Calculated properties

Task: estimate the PBEsol result for Al$_{5}$Ir$_{4}$Rh (No. 123).
Answer: room-temperature resistivity 4 μΩ-cm

Task: estimate the r2SCAN result for MoP$_{4}$Ta$_{2}$Zr (No. 156) (remark: doubtful).
Answer: room-temperature resistivity 55 μΩ-cm

Task: estimate the PBEsol result for InPdSb (No. 69).
Answer: room-temperature resistivity 18 μΩ-cm

Task: estimate the r2SCAN result for LaSi$_{2}$Zn$_{2}$ (No. 123).
Answer: room-temperature resistivity 17 μΩ-cm

Q: What does r2SCAN give for TaTiSi2As2 (P4mm)?
A: The room-temperature resistivity is 25 μΩ-cm.

Q: What does PBEsol give for CaSnZn$_{2}$ (No. 225)?
A: The room-temperature resistivity is 17 μΩ-cm.

Task: estimate the PBEsol result for Al$_{5}$GaN$_{5}$P (No. 156) (remark: doubtful).
Answer: room-temperature resistivity 329 μΩ-cm

Q: What does PBEsol give for AlPRu$_{2}$ (No. 123)?
A: The room-temperature resistivity is 6 μΩ-cm.

Q: What does r2SCAN give for Rh$_{3}$Sn (No. 194)?
A: The room-temperature resistivity is 32 μΩ-cm.

Task: estimate the PBEsol result for CN$_{4}$Nb$_{3}$Ti$_{2}$ (No. 187).
Answer: room-temperature resistivity 101 μΩ-cm

Task: estimate the PBEsol result for WC-type molybdenum phosphide (biaxially strained by +1.5% in the (0001) plane, cell otherwise fixed).
Answer: room-temperature resistivity 11 μΩ-cm

Q: What does PBEsol give for CaSiZn (No. 109)?
A: The room-temperature resistivity is 44 μΩ-cm.

Q: What does PBEsol give for alpha-Zr (P63/mmc) (+3% shear strain between [11-20] and [0001])?
A: The room-temperature resistivity is 51 μΩ-cm.
Experiment gives unstrained Zr (P63/mmc) a resistivity of 42.4 μΩ cm (295 K).

Q: What does PBEsol give for La2Pt (I4/mcm)?
A: The room-temperature resistivity is 91 μΩ-cm.

Task: estimate the r2SCAN result for Au$_{2}$BaCu$_{3}$ (No. 191).
Answer: room-temperature resistivity 17 μΩ-cm

Task: estimate the PBEsol result for CNbSnTi (No. 164).
Answer: room-temperature resistivity 19 μΩ-cm